DFT results

Task: estimate the rev-vdW-DF2 with HSE06 band edges result for Mn(Ga) in corundum-type Ga2O3 (each chemical potential set to the energy per atom of the pure element) (remark: not checked against measurements).
Answer: defect formation energy E^f for a mid-gap Fermi level -0.29 eV and favored charge state for the Fermi level at the gap center 1 e

Q: What does ωB97M-V//ωB97X-D3(BJ) give for the gas-phase silylation reaction WF6 + SiH2Cl2 → W(SiHCl2)F5 + HF (remark: not checked against measurements)?
A: The Δ_rH(298 K) is 158.4 kJ mol⁻¹, the free enthalpy of reaction Δ_rG at 100 °C and 1 bar is 159.4 kJ mol⁻¹, the free enthalpy of reaction Δ_rG at 200 °C and 1 bar is 160.6 kJ mol⁻¹, the free enthalpy of reaction Δ_rG at 300 °C and 1 bar is 161.8 kJ mol⁻¹ and the free enthalpy of reaction Δ_rG at 400 °C and 1 bar is 163.0 kJ mol⁻¹.

Q: What does r2SCAN + a wind-force scattering model give for the jump of one host Ca atom into a neighboring Ca vacancy in Al2Ca (Fd-3m) (3.46 Å jump with fractional vector 0.25, 0.25, 0.25) (remark: this method missed its lab check)?
A: The electron-wind parameter K = ρZ_wind for I ∥ jump vector, counted negative when the wind drives the atom along the electron flow is -40 μΩ-cm.

Task: estimate the r2SCAN+rVV10 result for o-HfO2 (Pca2₁, polar) ((111)-oriented film at -1% biaxial strain, lowest unconstrained polarization-switching path found for 32 formula units).
Answer: volume per cation at the transition state 33.01 Å^3 and computed band-gap energy (at the transition state) 5.1 eV